{"formula": "BaFe2O3", "sg": "Imm2", "xc": "r²SCAN+U", "crystal density [g/cm3]": 6.03}
{"formula": "lithium aluminum disulfide (LiAlS2)", "sg": "I-42d", "xc": "r²SCAN+rVV10", "formation energy per atom [eV atom⁻¹]": -1.47}
{"formula": "potassium tin tribromide (KSnBr3)", "sg": "Pnma", "xc": "HSEsol", "net magnetic moment μ [μB/atom]": 0.00}
{"formula": "BiZnO2I", "sg": "P4mm", "xc": "r²SCAN+D4", "formation energy per atom [eV atom⁻¹]": -1.25}
{"formula": "caesium hexachlorotantalate (CsTaCl6)", "sg": "Pmn21", "xc": "DFT (r2SCAN)", "net magnetic moment μ [μB/atom]": 0.00}
{"formula": "Fe5Te2O12", "sg": "P-1", "xc": "r²SCAN+U", "formation energy per atom [eV atom⁻¹]": -1.44}
{"formula": "LaAuSn", "sg": "P-6m2", "case": "spin-restricted", "xc": "DFT (r2SCAN)", "formation energy per atom [eV atom⁻¹]": -0.91}
{"formula": "WI2Cl4", "sg": "C2/m", "xc": "HSEsol", "formation energy per atom [eV atom⁻¹]": -0.59}
{"formula": "RbCoFeF7", "sg": "P4mm", "xc": "DFT (r2SCAN)", "formation energy per atom [eV atom⁻¹]": -2.55}
{"formula": "Li2Fe5S8", "sg": "P2", "xc": "DFT (r2SCAN)", "formation energy per atom [eV atom⁻¹]": -0.70}
{"formula": "Li2NiSnO4", "sg": "P2/m", "xc": "r²SCAN+U", "largest site-resolved magnetic moment [μ_B]": 1.69, "net magnetization [T]": 0.00, "energy gain of the FM state over the most stable alternative spin configuration [meV per magnetic atom]": -3}
{"formula": "NaTl2VSe4", "sg": "I-4", "xc": "r²SCAN+rVV10", "crystal density [g/cm3]": 5.55, "E_hull (compound itself excluded from the hull) [meV atom⁻¹]": 75, "energy of cohesion [eV atom⁻¹]": 3.40}
{"formula": "CaGa2SiN4", "sg": "Pmn21", "xc": "DFT (PBE)", "volume [Å3/atom]": 12.2}
{"formula": "SbBr3Cl6", "sg": "C2", "xc": "hybrid DFT (HSE06)", "calculated Eg [eV]": 2.39}
{"formula": "AgNiF3", "sg": "Cmmm", "xc": "r²SCAN+U", "formation energy per atom [eV atom⁻¹]": -1.85}
{"formula": "YCuAl2", "sg": "R-3m", "xc": "DFT (r2SCAN)", "crystal density [g/cm3]": 4.79, "E_hull (compound itself excluded from the hull) [meV atom⁻¹]": 19, "energy of cohesion [eV atom⁻¹]": 4.30, "total density of states (TDOS) at EF [per eV per atom]": 0.53}